First-principles data

one-shot HSE06 on r2SCAN+rVV10 orbitals and geometries run on substrate-free ZrO2 film with a thickness of 6 cation layers, cut parallel to the (100) plane of the polar Pca21 crystal, polar axis c, 1×2 cell, bare, doped with 1 Ti for Zr per 51 Å² cell, dopants in the outermost cation layer (remark: not checked against measurements) finished: solution energy with chemical potentials set by rutile TiO2 and m-ZrO2 = -0.654 eV per Ti
PBEsol on r2SCAN+rVV10 geometries run on a free-standing (100) film of 6 cation layers cut from polar orthorhombic (Pca21) Hf0.5Zr0.5O2, polar axis c, Hf and Zr in alternate planes, 1×2 cell, bare, doped with 1 Ti for Hf per 51 Å² cell, dopants in the second cation layer at the face with the lower vacuum level before doping (remark: not checked against measurements) finished: solution energy with chemical potentials set by rutile TiO2 and m-HfO2 = -0.001 eV per Ti, ΔE_vac(doped) − ΔE_vac(undoped), both taken as the originally higher-E_vac face minus the originally lower one = -0.02 eV